Simulation summary

crystal  space group  theory  result
HfNiPtAl  F-43m  r2SCAN  average volume of hafnium atoms by Bader partitioning 12.3 Å^3; average volume of nickel atoms by Bader partitioning 15.3 Å^3; average volume of platinum atoms by Bader partitioning 25.5 Å^3; average volume of aluminum atoms by Bader partitioning 7.8 Å^3
B2TeO6  P21/c  r2SCAN  average volume of boron atoms by Bader partitioning 1.7 Å^3; average volume of tellurium atoms by Bader partitioning 8.5 Å^3; average volume of oxygen atoms by Bader partitioning 16.9 Å^3